First-principles data

Task: estimate the r2SCAN result for the 24 Ga atoms in amorphous InGaZnO4 (cooled at 270 K/ps) (defect-free, quenched sample 3) (remark: not checked against measurements; a learned potential made the glass).
Answer: average initial-state chemical shift in Ga 1s binding energy for the 18 sites that are 4-fold coordinated by oxygen, referenced to the mean over all gallium sites 0.04 eV and average initial-state chemical shift in Ga 1s binding energy for the 6 sites that are 5-fold coordinated by oxygen, referenced to the mean over all gallium sites -0.11 eV

Task: estimate the r2SCAN on HSE06 geometries result for a Ni–Al defect pair (Ni$_{\mathrm{i}}$–Al$_{\mathrm{Si}}$) in diamond cubic Si (Fd$\bar{3}$m, cubic) (charge 0, spin 1/2, about Cs symmetry).
Answer: net spin magnetization summed over all Al sites 0.10 electrons, net spin magnetization summed over all Ni sites 0.26 electrons and net spin magnetization summed over all Si sites 0.64 electrons

Q: What does r2SCAN+rVV10 give for a rearranged form of amorphous SiO2 with free OH, after adsorbing 0.7 HCl per nm² (1.45 nm² cell) (remark: a rebuilt layer, which a real surface needn't reach; one patch of a glass that a learned potential made)?
A: The mean net atomic charge (Bader) before modification, surface Si that gains 1 added Cl neighbors is 3.34 e, the average Bader charge on surface Si atoms with 1 added Cl, after surface modification is 3.28 e, the average initial length of the Si–O back bonds left unbroken by the modification, for surface Si atoms that bond to 1 added Cl is 1.635 Å and the d$_{bb}$(Si–O), mean over intact back bonds, after modification, surface Si bonded to 1 added Cl is 1.636 Å.

Task: estimate the ωB97X-D3(BJ) result for gaseous Re(OH)3⁺ (quartet, cation of: trihydroxorhenium) (remark: a ground state's spin is unsure).
Answer: zero-point energy 1.093 eV, lowest harmonic vibrational frequency 150 1/cm and highest harmonic frequency 3788 1/cm

Task: estimate the r2SCAN+rVV10 result for In-substituted wurtzite Al$_{0.75}$Sc$_{0.25}$N (12.5% cation-site substitution) (stress-free, one quasi-random Al30Sc12In6N48 cell) (remark: this method missed its lab check).
Answer: high-frequency relative permittivity ε$_∞$ perpendicular to c 5.05 and ε$_∞$,∥ 5.28

Q: What does r2SCAN give for a vacancy–Cu defect pair (Va$_{\mathrm{Zn}}$–Cu$_{\mathrm{Zn}}$) in wurtzite ZnO (in its lowest form at each charge) (remark: not checked against measurements)?
A: The acceptor ionization energy (0/-) is 0.25 eV, the pressure coefficient of ε(0/-1) − E$_V$ is 1 meV/GPa and the pressure coefficient of the depth of the (0/-1) charge transition level below the conduction band edge is 9 meV/GPa.

Task: estimate the r2SCAN+rVV10 result for single Ta atom on free-standing ML 1H-MoS$_2$ with a pair of nearest-neighbour vacant S columns (where it lands).
Answer: Ta Bader charge 0.93 e, Hirshfeld moment on Ta 0.02 μB, total magnetization 1 μB, d$_{min}$(Ta–Mo) 2.50 Å and d$_{min}$(Ta–S) 2.58 Å

Q: What does CCSD(T)//PBE0-D3(BJ) give for the gas-phase reaction BH2Ph → BH + C6H6 (remark: not checked against measurements)?
A: The ΔH‡_298K for a single step is 407.3 kJ/mol.

Task: estimate the HSE06 on r2SCAN geometries result for an O atom (bonded to 4 In; 3.40 Å from the defect) at interstitial H (charge +1; as a hydroxyl; nearest metals In at 2.7 Å, In at 2.7 Å, In at 2.7 Å, In at 2.8 Å and In at 2.9 Å) in a-In$_2$O$_3$ (remark: such values missed their lab check; a learned potential made the glass).
Answer: oxygen-17 quadrupolar coupling C_Q 2.11 MHz

Task: estimate the scalar-relativistic Hartree-Fock result for an isolated pair of neutral Mn and As atoms (lowest electronic state found, spin-unrestricted) (remark: unlike r2SCAN's).
Answer: net number of unpaired electrons at 0.7 Å 2, net number of unpaired electrons at 1 Å 4, net number of unpaired electrons at 1.1 Å 6, net number of unpaired electrons at 1.2 Å 6, net number of unpaired electrons at 1.3 Å 6 and net number of unpaired electrons at 1.4 Å 6

Q: What does r2SCAN give for substitutional Ba on the Pb site in orthorhombic perovskite ZrPbO$_3$ (Pbam, orthorhombic) (on the 4h site with 8 O neighbours at a mean 2.73 Å)?
A: The Bader charge of the Ba atom in charge state 0 is 1.56 e.

Q: What does r2SCAN on r2SCAN+rVV10 geometries give for the reaction Si-CH3 + HF → Si-F + CH4 of one molecule with one Si-CH3 bond in amorphous carbon-doped silicon oxide (SiCOH) with a methyl/Si molar ratio of one third (represented by Si$_{30}$C$_{10}$O$_{55}$H$_{30}$) (mean over 3 typical bonds) (remark: barely checked against measurements; the glass is a bond-switching model; probably about 0.2 eV too low, to judge by coupled cluster on molecules)?
A: The TS energy (relative to the isolated molecule and bare glass) is 1.50 eV and the reaction barrier measured from the molecule's most stable state beside the bond is 1.88 eV.

Task: estimate the r2SCAN-D4//ωB97X-D3(BJ) result for the gas-phase dissociative electron attachment e⁻ + GeMeBr2 → GeBr2 + CH3⁻ (remark: not checked against measurements).
Answer: thermochemical threshold at 0 K 1.41 eV

Q: What does RPBE ΔSCF on r2SCAN+rVV10 geometries give for an N atom (bonded to 2 C and Si; one of 3 alike) of intact adsorbed SiH(NMe2)3 on bare Cu(111) surface (coverage 1.14 per nm²) (remark: not checked against measurements; the hole is probably overscreened in this small cell)?
A: The N 1s binding energy shift with respect to N bound to 2 C and one Si in gaseous tris(dimethylamino)silane after addition of the adsorbate-free substrate's work function is -0.15 eV.

Q: What does r2SCAN molecular dynamics give for one impact of a neutral 8 eV He atom on bare W(100) (incident along the normal, on a line that passes 1.81 Å from W at the top and 1.89 Å from W at the top, slab at 0 K, at the moment of the greatest force on the projectile) (remark: one trajectory, not a mean)?
A: The projectile force F$_{proj}$ is 10.9 eV/Å, the nearest-neighbour projectile–W separation d$_{NN}$ is 1.41 Å, the depth of the impinging particle referenced to the topmost atom of the host (positive downwards) is 1.01 Å and the kinetic energy (KE) of the impinging particle is 0.03 eV.

Q: What does r2SCAN ΔSCF on r2SCAN+rVV10 geometries give for a B atom (in BCl2; bonded to 2 Cl, and to 2 Ru of the surface) of reacted BCl3 (split into BCl2 (on Ru) and Cl (on Al and Ru)) on pristine RuAl(110) (coverage 1.00 per nm²) (remark: not checked against measurements; other products may be lower)?
A: The XPS chemical shift of B 1s vs. B bonded to 3 Cl in BCl$_3$(g) (adsorbate-free surface work function added) is -4.66 eV, the boron 1s chemical shift (initial-state part, relative to boron bonded to 3 Cl in BCl$_3$ vapour, after adding the work function of the surface without adsorbates) is -1.12 eV and the B 1s binding-energy shift due to final-state effects, relative to boron bonded to 3 chlorine atoms in gaseous BCl$_3$, after adding the work function of the surface without adsorbates is -3.54 eV.

Q: What does rev-vdW-DF2 on r2SCAN+rVV10 geometries give for one H2O molecule in amorphous Y2O3 (at one cell's lowest site, centred 2.11 Å from the nearest atom of the undisturbed glass, closest contact H to O 1.58 Å) (remark: not checked against measurements; a learned potential made the glass; bonds of the glass change; for the intact gas, which may also react with the glass)?
A: The gas insertion energy E$_{ins}$ (w.r.t. the free gas, negative for binding) is -0.45 eV.

Task: estimate the ωB97M-V/SMD//B3LYP-D4 result for the second intermediate in the aqueous cleavage of the Ga-O bond of Ga(OH)2(H2O)-OZn(OH)(H2O)2 (a cluster model of an oxide of In, Ga, Zn or Sn, such as IGZO or ITO) by oxalic acid (3 further explicit waters, etchant at 1 mol/L, a path on which the metal first binds the new group; at this point: with the bond whole and a new group other than water on the metal).
Answer: Wiberg bond order between the central Ga and the leaving O 0.49, q$_{IAO}$(central Ga) 1.31 e and intrinsic atomic orbital (IAO) charge of the departing oxygen -0.99 e

Q: What does PBEsol give for off-center C on the Ta site in TaSi$_2$ (P6$_2$22, hexagonal) (remark: not checked against measurements)?
A: The formation energy relative to the most stable C site in the extreme Ta-rich limit, where a native defect has zero formation energy is 4.39 eV, the formation energy relative to the most stable C site in the extreme Si-rich limit, where a native defect has zero formation energy is 0.00 eV and the relative formation energy of C (most stable site = 0) at chemical potentials midway between the two limits is 1.28 eV.

Q: What does DD-PBE0 give for substitutional N on the O site in amorphous In-Ga-O (In:Ga = 1:5) (at an O site originally bonded to Ga at 1.85 Å, Ga at 1.86 Å, In at 2.18 Å) (remark: a learned potential made the glass; not checked against measurements, and a related check on crystals missed; a single hole may be bound too weakly; one site in one model)?
A: The donor ionization energy (+/0) is 1.22 eV, the trap depth E$_c$ − E$_t$ (0/-) is 1.01 eV, the trap level E$_t$ − E$_v$ (+/0) is 2.76 eV and the acceptor ionization energy (0/-) is 2.97 eV.

Q: What does PBEsol ΔSCF on HSE06 geometries give for an O atom (bonded to 3 Zr at 2.08 to 2.25 Å; 5.2 Å from the defect's centre; 4.4 Å into the amorphous ZrO2 from the interface) at an O vacancy (charge +2; 1.7 Å into the amorphous ZrO2 from the interface) in a stack of amorphous ZrO$_2$ on an amorphous Al$_2$O$_3$ substrate (remark: atoms' shifts narrowly missed their lab check; one small model of the interface; includes a wider rearrangement of the stack)?
A: The ΔE$_B$(O 1s) referenced to the average line position inside the a-ZrO$_2$ layer without the defect is 0.44 eV, the initial-state (IS) core-level shift ΔE$_{IS}$ of O 1s, with the mean binding energy inside the defect-free amorphous ZrO$_2$ taken as zero is 0.51 eV and the O 1s final-state shift, referenced to the mean peak position in the interior of the pristine amorphous ZrO$_2$ is -0.07 eV.

Q: What does HSE06 give for a gallium–arsenic divacancy (Va$_{\mathrm{Ga}}$–Va$_{\mathrm{As}}$) in zincblende GaAs (charge -1, spin 1/2, about Cs symmetry, nucleus: Ga with 4 As at 2.45 to 2.47 Å, 4.07 Å from the atom with the most spin) (remark: this charge is never the stable one)?
A: The site spin magnetisation (Voronoi-cell integration) is 0.022 electrons, the s contribution to the site's PAW-sphere spin magnetisation is 0.006 electrons, the p-projected spin magnetization within the atom's PAW sphere is 0.011 electrons and the d-orbital spin population in the atom's PAW sphere is 0.003 electrons.

Task: estimate the ωB97M-V//ωB97X-D3(BJ) result for the gas-phase dissociation SbMe2(iPr) → SbMe2 + iPr (remark: not checked against measurements).
Answer: BDE at 0 K 2.23 eV

Q: What does LAK + Boltzmann transport with a constant mean free path give for CaPtSi (P21/c) (r2SCAN structure, axes b < a < c) (remark: the same calculation in r2SCAN missed its lab check; a component's sign depends on the scattering that is assumed)?
A: The orientationally averaged weak-field ordinary Hall coefficient at 295 K is 2.77 ×10⁻¹⁰ m³/C.